DFT results

compound; symmetry; method; volume [A^3/atom]
Be₂SeTe; No. 122; PBEsol; 19